## indium gallium zinc oxide (space group R3m), substitutional beryllium impurity at the gallium site
r²SCAN with HSE06 band edges results
remark: this method missed its lab check
most positive thermodynamically stable charge state: 1 e
lowest stable charge state: -1 e

## gamma-InSe (space group R3m), interstitial Ru
HSE06 results
remark: a lower state may be missing; this method missed its lab check
most positive thermodynamically stable charge state: 1 e
lowest stable charge state: 0.00 e

## zinc-blende aluminum phosphide, substitutional titanium impurity at the aluminum site
HSE06 results
remark: this method missed its lab check
most positive thermodynamically stable charge state: 1 e
lowest stable charge state: -1 e

## Al7BN8 (space group Cm), interstitial Cl, an ordered alloy
HSE06 results
remark: a lower state may be missing; the guest may have taken a host atom's site; this method missed its lab check
most positive thermodynamically stable charge state: 3 e